At the HSE06 level, Sr3IrO6 [Fm-3m] shows a theoretical bandgap energy of 1.5 eV.

According to PBEsol, SrLaCu2Ge12 [I4/mmm] (-0.5% biaxial strain in the (100) plane) has a theoretical bandgap energy of 0.0 eV.

At the optB88-vdW level, SrTi2HfO6 [P4/mmm] shows a theoretical bandgap energy of 0.0 eV.

According to HSEsol, ScAg5 [C2/m] (+1% biaxial strain in the (010) plane) has a theoretical bandgap energy of 0.0 eV.

According to r²SCAN, IrCo2PdGa4 [C2/m] (R-3m order) has a theoretical bandgap energy of 0.0 eV.

At the r²SCAN level, LaNi7O12 [Im-3] (at 9 GPa) shows a theoretical bandgap energy of 0.0 eV.

At the HSE06 level, AsBi3Se2Te4 [Imm2] shows a theoretical bandgap energy of 0.0 eV.

At the HSE12s level, ScAu6Zn [C2/m] (P4/mmm order) shows a theoretical bandgap energy of 0.0 eV.

According to HSE12s, YPt3B2 [P6/mmm] (on the lattice of YRu3B2) has a theoretical bandgap energy of 0.0 eV.

According to HISS, Ba2FeCuO4 [C2/m] (at 4.5 GPa) has a theoretical bandgap energy of 3.5 eV.

According to rVV10, ordered SnS0.5Se1.5 [Pmm2] has a theoretical bandgap energy of 0.0 eV.

According to revM11, cadmium cyanamide [R-3m] has a theoretical bandgap energy of 8.7 eV.

According to HSE06, Rb6OSe2 [P-3m1] has a theoretical bandgap energy of 2.5 eV.

According to HSE06, CrCoPt6 [P4mm] has a theoretical bandgap energy of 0.0 eV.

According to r²SCAN, Y4AsSb2Se [Imma] (Imma order with 46% unlike pairs) has a theoretical bandgap energy of 0.0 eV.

At the HSE03+SOC level, MgZr3Ir2NiIn2 [Amm2] shows a theoretical bandgap energy of 0.0 eV.